Calculated properties

Crystal  System  Method  Remark  ¹⁷O C_Q [MHz]
amorphous In-Ga-Zn oxide (In:Ga:Zn = 2:1:1)  O atom (bonded to 3 In and 1 Zn; 2.73 Å from the defect) at an O vacancy holding one H (charge +1; as H on metal; the missing O was bonded to 4 In; nearest metals In at 2.0 Å, In at 2.3 Å, In at 2.5 Å, In at 2.7 Å and In at 3.6 Å)  LAK on r²SCAN geometries  such values missed their lab check; a learned potential made the glass  2.80
amorphous Ga-Zn-O with Ga:Zn = 2:1  O atom (bonded to 3 Ga; 3.96 Å from the defect) at an O vacancy holding one H (charge -1; as H on metal; the missing O was bonded to 3 Ga; nearest metals Ga at 1.9 Å, Ga at 1.9 Å, Ga at 2.3 Å, Zn at 3.2 Å and Ga at 3.3 Å)  LAK on r²SCAN geometries  such values missed their lab check; a learned potential made the glass; metals trap two of the electrons, and in HSE06 such forms are almost never as stable as charge +1  5.40